First-principles data

Formula & Symmetry & Case & Theory & Remark & Result \\
\hline
La3S4 & R-3m, no. 166 & - & optPBE-vdW & - & mean density of states in a window of roughly ±0.2 eV centred on EF 0.363 states/eV per atom \\
Pt4Co & I4/mmm, no. 139 & (001)-plane biaxial strain: +1.6% & vdW-DF-cx & - & mean density of states in a window of roughly ±0.2 eV centred on EF 1.451 states/eV per atom; spin polarization ratio near the Fermi energy -9.00 %; largest on-site spin moment 1.853 μ_B \\
AsSe2 & P-3m1 & - & DFT-PBEsol & - & mean density of states in a window of roughly ±0.2 eV centred on EF 0.660 states/eV per atom \\
SnGeAs2 & I-42d & - & DFT-PBEsol & - & mean density of states in a window of roughly ±0.2 eV centred on EF 0.310 states/eV per atom \\
BaCoSn3 & I4mm & +3.6% shear strain between [110] and [001] & DFT-r2SCAN & - & mean density of states in a window of roughly ±0.2 eV centred on EF 0.492 states/eV per atom; ΔE vs. the undeformed cell 3.156 meV/atom; shearing stress (τ) 1.109 GPa \\
theta-dinickel silicide & P63/mmc, no. 194 & - & WC & - & mean density of states in a window of roughly ±0.2 eV centred on EF 0.574 states/eV per atom \\
Co2MoB4 & Immm, no. 71 & - & DFT-PBEsol & - & mean density of states in a window of roughly ±0.2 eV centred on EF 0.261 states/eV per atom \\
Sn3GaIn2Ag2 & C222, no. 21 & (100)-plane biaxial strain: +2% & HSEsol & doubtful: it relaxed to a cell whose proportions differ from the given one's by over 8% & mean density of states in a window of roughly ±0.2 eV centred on EF 0.332 states/eV per atom; ΔE vs. the undeformed cell 3.891 meV/atom; average of the two in-plane principal stresses (tension taken as positive) 1.602 GPa \\
Ga3Hf2 & Cmcm, no. 63 & - & optPBE-vdW & - & mean density of states in a window of roughly ±0.2 eV centred on EF 0.350 states/eV per atom \\
Cu3Au4Pt & Pmmm, no. 47 & - & DFT-HSE06 & - & mean density of states in a window of roughly ±0.2 eV centred on EF 0.214 states/eV per atom \\
Ni5CoFeMn & P4/mmm, no. 123 & - & EV93 & - & mean density of states in a window of roughly ±0.2 eV centred on EF 0.702 states/eV per atom; spin polarization ratio near the Fermi energy -43.70 %; largest on-site spin moment 3.302 μ_B \\
CoTa8 & I4/mmm, no. 139 & (001)-plane biaxial strain: -3% & DFT-PBEsol & - & mean density of states in a window of roughly ±0.2 eV centred on EF 0.801 states/eV per atom; ΔE vs. the undeformed cell 29.65 meV/atom; average of the two in-plane principal stresses (tension taken as positive) -9.792 GPa \\
titanium monoselenide (TiSe) & Pnma, no. 62 & under uniaxial strain of +1.6% in the [001] direction & r²SCAN+rVV10 & - & mean density of states in a window of roughly ±0.2 eV centred on EF 0.530 states/eV per atom \\
Ba2Cu2NiO2Se2 & I4/mmm & - & DFT-PBEsol & - & mean density of states in a window of roughly ±0.2 eV centred on EF 0.533 states/eV per atom \\
Pt3CoFe4 & P4/mmm, no. 123 & - & BEEF-vdW & - & mean density of states in a window of roughly ±0.2 eV centred on EF 0.767 states/eV per atom; spin polarization ratio near the Fermi energy -55.46 %; largest on-site spin moment 2.904 μ_B \\
Au3Mn2 & I4/mmm, no. 139 & (001)-plane biaxial strain: +3% & vdW-DF-cx & - & mean density of states in a window of roughly ±0.2 eV centred on EF 0.444 states/eV per atom; spin polarization ratio near the Fermi energy -30.05 %; largest on-site spin moment 3.883 μ_B \\
Sb3Te4 & R-3m, no. 166 & - & HSE12 & - & mean density of states in a window of roughly ±0.2 eV centred on EF 0.376 states/eV per atom \\
Cd2LaSiN & Cmcm, no. 63 & - & DFT (LDA) & - & mean density of states in a window of roughly ±0.2 eV centred on EF 0.243 states/eV per atom \\
Hf8Cr & I4/mmm & - & DFT-r2SCAN & - & mean density of states in a window of roughly ±0.2 eV centred on EF 1.423 states/eV per atom \\
CuPdCo4 & P-6, no. 174 & +1.6% uniaxial deformation along [11-20], cell otherwise fixed & DFT-PBEsol & - & mean density of states in a window of roughly ±0.2 eV centred on EF 0.933 states/eV per atom; spin polarization ratio near the Fermi energy -68.90 %; largest on-site spin moment 1.785 μ_B; ΔE vs. the undeformed cell 2.889 meV/atom; σ_uniaxial (tensile > 0) 5.003 GPa \\
Ag6Au2Mn & P-1, no. 2 & under uniaxial strain of +2% in the [100] direction & HISS & - & mean density of states in a window of roughly ±0.2 eV centred on EF 0.238 states/eV per atom; spin polarization ratio near the Fermi energy -5.94 %; largest on-site spin moment 4.635 μ_B \\
Sr2InBi5 & I4/mmm & started as I4/mmm & DFT-HSE06 & - & mean density of states in a window of roughly ±0.2 eV centred on EF 0.507 states/eV per atom \\
W3Ge & Pm-3n, no. 223 & - & N12 & - & mean density of states in a window of roughly ±0.2 eV centred on EF 0.475 states/eV per atom; GH 144.4 GPa; VRH Young's modulus 370.3 GPa; second-order elastic constant C11 508.8 GPa; second-order elastic constant C12 171.6 GPa; second-order elastic constant C44 130.1 GPa \\
PbTiScN & P-3m1, no. 164 & - & SCAN+rVV10 & - & mean density of states in a window of roughly ±0.2 eV centred on EF 0.452 states/eV per atom \\